Within Boltzmann equation in r2SCAN+rVV10, Sn3Se4 [R-3m, no. 166] is found to have a r2SCAN average phonon linewidth-to-frequency ratio at room temperature of 2.3 %.
Within Boltzmann equation in r2SCAN, Ag2Mo2O7 [P-1] is found to have a r2SCAN average phonon linewidth-to-frequency ratio at room temperature of 11.0 %.
Within Boltzmann equation in r2SCAN+rVV10, SnTe2 [P-3m1] (remark: relaxed again to a c axis 6% shorter than its try's) is found to have a r2SCAN average phonon linewidth-to-frequency ratio at room temperature of 3.1 %.
Ag2CdSiSe3S [Cm] was studied in Boltzmann equation in r2SCAN, where its r2SCAN average phonon linewidth-to-frequency ratio at room temperature equals 8.2 %.